Within DFT-PBEsol, Y$_{3}$PdNiCuSi$_{3}$ in P$\bar{6}$ is found to have an elastic stiffness coefficient c$_{33}$ of 193.2 GPa, an elastic stiffness coefficient c$_{44}$ of 80.88 GPa, a polycrystalline Poisson's ratio ν (Hill average) of 0.277, a longitudinal acoustic velocity (polycrystalline average) of 5.647 km s⁻¹, a shear sound speed (polycrystalline) of 3.138 km s⁻¹ and a Debye temperature (elastic) of 403.0 K.